Calculated properties

Cu2TcCl6 in R-3 was studied in r2SCAN+rVV10, where its first-neighbor distance r(Cu–Cl) equals 2.21 Å and its first-neighbor distance r(Tc–Cl) equals 2.37 Å. CaLaBiFeO6 in Pc was studied in r2SCAN, where its first-neighbor distance r(Fe–O) equals 2.00 Å, its first-neighbor distance r(Bi–O) equals 2.21 Å, its first-neighbor distance r(Ca–O) equals 2.36 Å and its first-neighbor distance r(La–O) equals 2.39 Å. LiPu3Br8 in R-3m was studied in r2SCAN+rVV10, where its first-neighbor distance r(Li–Br) equals 2.81 Å and its first-neighbor distance r(Pu–Br) equals 2.95 Å. CeNiSn in Pnma was studied in r2SCAN, where its first-neighbor distance r(Ni–Sn) equals 2.62 Å and its first-neighbor distance r(Ce–Ni) equals 2.93 Å. Within r2SCAN, GaAl2P3 in Cc is found to have a first-neighbor distance r(Al–P) of 2.37 Å and a first-neighbor distance r(Ga–P) of 2.37 Å. Within r2SCAN+rVV10, MoO2(TeO3) in P21/c is found to have a first-neighbor distance r(Mo–O) of 1.70 Å and a first-neighbor distance r(Te–O) of 1.91 Å. Within r2SCAN, V5P3 in P63/mcm is found to have a first-neighbor distance r(V–P) of 2.35 Å and a minimum V–V interatomic distance of 2.39 Å. Sc5S6 in C2/m was studied in r2SCAN, where its first-neighbor distance r(Sc–S) equals 2.57 Å. ZrGeTe in P4/nmm was studied in r2SCAN, where its minimum Ge–Ge interatomic distance equals 2.66 Å, its first-neighbor distance r(Zr–Ge) equals 2.87 Å and its first-neighbor distance r(Zr–Te) equals 2.97 Å. Within r2SCAN+rVV10, SbAs3Se6 in P21/m is found to have a first-neighbor distance r(As–Se) of 2.40 Å and a first-neighbor distance r(Sb–Se) of 2.67 Å. Within r2SCAN+U, Sc2VO5 in P1 is found to have a first-neighbor distance r(V–O) of 1.71 Å and a first-neighbor distance r(Sc–O) of 2.04 Å. SmCuP2 in I4/mmm was studied in r2SCAN, where its first-neighbor distance r(Cu–P) equals 2.38 Å, its minimum P–P interatomic distance equals 2.66 Å and its first-neighbor distance r(Sm–P) equals 2.92 Å.